Formula  System  Functional  Remark  IR intensity per cell with the field normal to the surface [km/mol]
amorphous SiO2 surface model (OH coverage = 4.1 nm⁻²)  band of the torsion of OH bonded to Si (one mode per cell) at the reacting site after the step O-H* + SiH3(NiPr2) → O-SiH3* + HNiPr2, 1.5 nm² per periodic cell  rev-vdW-DF2  not checked against measurements; one small patch, and a learned potential made the glass; the product may have lower forms; less sure, as it couples to atoms that were held  20
otherwise H-terminated Si(001)-2×1  band of the antisymmetric deformation of GeH3 bonded to Si (4 modes per cell) at the reacting site after the step Ge2H6(g) → GeH3* + GeH3* (at the two atoms of one dimer (bare Si and bare Si)), 2.4 nm² per periodic cell  rev-vdW-DF2  not checked against measurements; the product may have lower forms  3.4
NH2/NH-terminated β-Si3N4(0001) (6.0 NH2 nm⁻², 6.0 NH nm⁻²)  band of the antisymmetric N-H stretch of hydrogen-bonded NH2 bonded to Si (one mode per cell) at the reacting site after the step N-H* + Hf(MeCp)2Me(OMe) → N-Hf(MeCp)2(OMe)* + CH4, 1.5 nm² per periodic cell  r2SCAN+rVV10  not checked against measurements; the product may have lower forms  1.9